The initial uptake of HfCl4 after the inhibitor 3-hexyne (100 Pa; a full layer wherever it stays) on pristine W(110) compared with an amorphous Si3N4 surface carrying 4.3 NH2 and 4.3 NH groups per nm² (precursor at 10 Pa) was studied in transition-state theory on optB88-vdW//r2SCAN+rVV10 (no better than guessing on published processes) (remark: r2SCAN+rVV10 missed its lab check on sticking probabilities; first steps on ideal surfaces, not a film's selectivity; one patch of a glass that a learned potential made; the limits are for a further step that takes 1 s or no time; the slab has a lower form; this approach missed its lab check on selectivity; uptake on Si3N4 may be too high; uptake on W(110) may be too low), where its lower limit of log10 of the uptake rate on W(110) over that on Si3N4 (150 °C) equals -28.8, its lower limit of log10 of the uptake rate on W(110) over that on Si3N4 (250 °C) equals -26.7, its lower limit of log10 of the uptake rate on W(110) over that on Si3N4 (350 °C) equals -25.2, its upper limit of log10 of the uptake rate on W(110) over that on Si3N4 (150 °C) equals -19.6, its upper limit of log10 of the uptake rate on W(110) over that on Si3N4 (250 °C) equals -16.9 and its upper limit of log10 of the uptake rate on W(110) over that on Si3N4 (350 °C) equals -15.0.